DFT results

cubic Ga5Bi3O12 [Ia-3d, no. 230]
functional: a learned potential, on slabs that it relaxed and DFT didn't
area-weighted surface energy of the Wulff shape (MLIP-relaxed slabs, no DFT relaxation): 1.23 J/m^2
relative area of the predominant {hkl} family on the equilibrium crystal shape (ECS), from MLIP-optimized slabs without DFT reoptimization: 45 %
flatness of the equilibrium crystal shape from slabs relaxed with a machine-learning potential rather than DFT: 1
elongation of the Wulff construction from slabs optimized with a machine learning interatomic potential but not with DFT: 1
sphericity of the equilibrium crystal shape from slabs relaxed with a machine-learning potential rather than DFT: 0.96

trigonal PtNiBa2O6 [P-3m1, no. 164]
functional: a learned potential, on slabs that it relaxed and DFT didn't
area-weighted surface energy of the Wulff shape (MLIP-relaxed slabs, no DFT relaxation): 0.92 J/m^2
relative area of the predominant {hkl} family on the equilibrium crystal shape (ECS), from MLIP-optimized slabs without DFT reoptimization: 72 %
flatness of the equilibrium crystal shape from slabs relaxed with a machine-learning potential rather than DFT: 1
elongation of the Wulff construction from slabs optimized with a machine learning interatomic potential but not with DFT: 2.45
sphericity of the equilibrium crystal shape from slabs relaxed with a machine-learning potential rather than DFT: 0.84

hexagonal Ni2Lu2I [P63/mmc, no. 194], face: (0 0 1)
functional: a learned potential, on slabs that it relaxed and DFT didn't
area-weighted surface energy of the Wulff shape (MLIP-relaxed slabs, no DFT relaxation): 0.76 J/m^2
relative area of the predominant {hkl} family on the equilibrium crystal shape (ECS), from MLIP-optimized slabs without DFT reoptimization: 53 %
flatness of the equilibrium crystal shape from slabs relaxed with a machine-learning potential rather than DFT: 2.53
elongation of the Wulff construction from slabs optimized with a machine learning interatomic potential but not with DFT: 1
sphericity of the equilibrium crystal shape from slabs relaxed with a machine-learning potential rather than DFT: 0.81
Wulff area fraction of {001} from slabs relaxed with a machine-learned potential and not with DFT: 53 %

monoclinic RbY3C5N10 [P21/m, no. 11]
functional: a learned potential, on slabs that it relaxed and DFT didn't
area-weighted surface energy of the Wulff shape (MLIP-relaxed slabs, no DFT relaxation): 0.46 J/m^2
relative area of the predominant {hkl} family on the equilibrium crystal shape (ECS), from MLIP-optimized slabs without DFT reoptimization: 57 %
flatness of the equilibrium crystal shape from slabs relaxed with a machine-learning potential rather than DFT: 2.5
elongation of the Wulff construction from slabs optimized with a machine learning interatomic potential but not with DFT: 1.72
sphericity of the equilibrium crystal shape from slabs relaxed with a machine-learning potential rather than DFT: 0.70